Simulation summary

Within GAM, the tetragonal LaCuIn3(1 0 0) surface in I4mm, No. 107 (film thickness 6.8 Å) is found to have a work function φ of 3.7 eV.
the tetragonal SrMgPt2Sn(1 0 0) surface in I-4m2, No. 119 (film thickness 4.3 Å) was studied in r2SCAN+D3(BJ)+SOC, where its work function φ equals 3.2 eV.
the orthorhombic TiNb3Ga2(1 0 0) surface in Cmmm, No. 65 (film thickness 10.7 Å) was studied in GGA-PBEsol, where its work function φ equals 4.1 eV.
the orthorhombic Ba3Sr2Pt(0 1 0) surface in Immm, No. 71 (film thickness 12.3 Å) was studied in HSE06, where its work function φ equals 2.4 eV.
Within r²SCAN, the (110) surface of MgLa2Zn in P4/mmm (10.7 Å film) is found to have a work function φ of 2.9 eV.
the orthorhombic La3Pd(1 0 0) surface in Pnma, No. 62 (film thickness 10.8 Å) was studied in HSE06, where its work function φ equals 2.9 eV.
Within LDA, the hexagonal UHg2(11-20) surface in P6/mmm, No. 191 (film thickness 7.6 Å) is found to have a work function φ of 4.2 eV.
Within MS-B86bl, the hexagonal MgScCu2(10-10) surface in P6_3/mmc, No. 194 (film thickness 3.8 Å) is found to have a work function φ of 3.2 eV.
Within HSE06, the monoclinic Fe4ZnGa(1 0 0) surface in C2/m, No. 12 (film thickness 3.5 Å) (remark: doubtful) is found to have a work function φ of 3.3 eV.
the monoclinic CaIn3Bi2(1 0 0) surface in C2/c, No. 15 (film thickness 10.6 Å) was studied in HISS, where its work function φ equals 4.2 eV.
the tetragonal LaRh2Si2N(1 0 0) surface in I4/mmm, No. 139 (film thickness 8.0 Å) was studied in r²SCAN, where its work function φ equals 4.0 eV.
the tetragonal MnPt2Al(1 1 0) surface in P4/mmm, No. 123 (film thickness 8.0 Å) was studied in PBEsol+SOC (remark: not the ground state), where its work function φ equals 4.8 eV.
The (001) surface of MnGa12 in Im-3 (7.5 Å film) was studied in HSE06, where its work function φ equals 4.2 eV.
the tetragonal RuPt(1 1 0) surface in P4/mmm, No. 123 (film thickness 11.4 Å) was studied in r²SCAN, where its work function φ equals 5.3 eV.
the monoclinic Pb6Se5Te(0 1 0) surface in C2/m, No. 12 (film thickness 6.5 Å) was studied in revTPSS, where its work function φ equals 4.3 eV.
the orthorhombic UReB4(0 1 0) surface in Cmmm, No. 65 (film thickness 13.9 Å) was studied in GGA-PBEsol, where its work function φ equals 3.2 eV.